| Crystal | Symmetry | Case | Theory | Remark | Result |
|---|---|---|---|---|---|
| ordered Ga$_{0.25}$Al$_{1.75}$O$_{3}$ | R$\bar{3}$, #148 | vacancy on the O sublattice, 18f lattice site located at 0.0, 0.16, 0.25 | r2SCAN with HSE06 band edges | further charges may be stable | luminescence band width at 300 K for capture of an electron by the defect with charge +2 0.82 eV |
| KBaYSi$_{2}$O$_{7}$ | P2$_{1}$/c, #14 | substitutional Mg on the Y site | r2SCAN with HSE06 band edges | further charges may be stable | luminescence band width at 300 K for capture of an electron by the defect with charge 0 0.83 eV |